Calculated properties

r2SCAN gives CaPtSbO6 in P-31c a K_0 of 112 GPa.